First-principles data

Task: estimate the r2SCAN ΔSCF result for a Ga atom (with a share of the trapped electrons; neighbours O at 1.84, 1.89 and 1.93 Å; nearest metal Ga at 2.39 Å; 2.46 Å from the defect) at an O vacancy holding one H (charge -1; as H on metal; the missing O was bonded to 3 Ga; nearest metals Ga at 1.9 Å, Ga at 2.0 Å, Ga at 2.5 Å, Ga at 2.9 Å and Zn at 3.0 Å) in amorphous Ga-Zn-O with Ga:Zn = 5:1 (remark: not checked against measurements; a learned potential made the glass; metals trap two of the electrons; includes a lasting rearrangement of the glass; without the cell's charged background, about 0.2 eV higher per unit of positive charge).
Answer: Ga 2p core-level binding energy shift relative to the Ga average in the defect-free film -0.91 eV

Task: estimate the HSE06 ΔSCF on r2SCAN geometries result for a Ga atom (neighbours O at 1.87, 1.88, 1.99 and 2.00 Å; H at 1.63 Å; nearest metal Ga at 2.89 Å; 1.63 Å from the defect) at an O vacancy holding one H (charge -1; as H on metal; the missing O was bonded to 2 Ga and 1 Zn; nearest metals Zn at 1.8 Å, Ga at 1.8 Å, Ga at 2.4 Å, Ga at 3.0 Å and Ga at 3.2 Å) in amorphous Ga-Zn-O with Ga:Zn = 2:1 (remark: not checked against measurements; a learned potential made the glass; it may ionize in a larger cell; metals trap two of the electrons; without the cell's charged background, about 0.2 eV higher per unit of positive charge).
Answer: Ga 2p core-level binding energy shift relative to the Ga average in the defect-free film -0.18 eV

Task: estimate the LAK ΔSCF on r2SCAN geometries result for a Ga atom (neighbours O at 1.83, 1.85, 1.86 and 1.98 Å; nearest metal Zn at 3.01 Å; 3.7 Å from the defect) at interstitial H (charge +1; as a hydroxyl; nearest metals Ga at 2.4 Å, Zn at 2.4 Å, Ga at 3.0 Å, Zn at 3.1 Å and Zn at 3.5 Å) in amorphous Ga-Zn-O with Ga:Zn = 1:1 (remark: not checked against measurements; a learned potential made the glass; without the cell's charged background, about 0.2 eV higher per unit of positive charge).
Answer: Ga 2p core-level binding energy shift relative to the Ga average in the defect-free film 0.29 eV

Task: estimate the HSE06 ΔSCF on r2SCAN geometries result for a Ga atom (with a share of the trapped electrons; neighbours O at 1.90, 1.92 and 1.92 Å; nearest metal Ga at 2.60 Å; 2.77 Å from the defect) at an O vacancy holding one H (charge -1; as H on metal; the missing O was bonded to 1 In and 2 Ga; nearest metals Ga at 1.8 Å, Ga at 2.0 Å, In at 2.4 Å, Ga at 2.8 Å and In at 3.1 Å) in amorphous In-Ga-O with In:Ga = 2:1 (remark: not checked against measurements; a learned potential made the glass; it may ionize in a larger cell; metals trap two of the electrons, and in HSE06 such forms are almost never as stable as charge +1; without the cell's charged background, about 0.2 eV higher per unit of positive charge).
Answer: Ga 2p core-level binding energy shift relative to the Ga average in the defect-free film -0.54 eV

Q: What does r2SCAN ΔSCF give for a Ga atom (with a share of the trapped electrons; neighbours O at 1.90, 1.93 and 1.96 Å; nearest metal Ga at 2.42 Å; 1.24 Å from the defect) at an O vacancy (charge 0; the missing O was bonded to 3 Ga; nearest metals Ga at 1.2 Å, Ga at 1.7 Å, Ga at 3.0 Å, Zn at 3.1 Å and Ga at 3.5 Å) in amorphous In-Ga-Zn-O (In:Ga:Zn = 1:4:1) (remark: not checked against measurements; a learned potential made the glass)?
A: The Ga 2p core-level binding energy shift relative to the Ga average in the defect-free film is -0.35 eV.